Simulation summary

hybrid DFT (HSE06) run on Al2O3 on GaN(0001), Ga atom (bonded to 3 N at 1.86 to 1.87 Å; 3.2 Å from the defect's centre; 1.4 Å into the GaN from the interface at the Ga face (0001) of GaN) at an O vacancy with added 2 H (charge +4; 1.7 Å into the amorphous Al2O3 from the interface at the Ga face (0001) of GaN) in a stack (remark: one small model of the interface; the glass has partly ordered; includes a wider rearrangement of the stack; the passivant doesn't stay bonded at the defect) finished: IAO partial charge on Ga in the ground state = 0.92 e